Crystal, Symmetry, Functional, Mean electron effective mass [electron masses], expt.
hexagonal chromium disilicide, #181, rSCAN, 0.89, "electron mass = 20.2 m_e (C40, density-of-states)"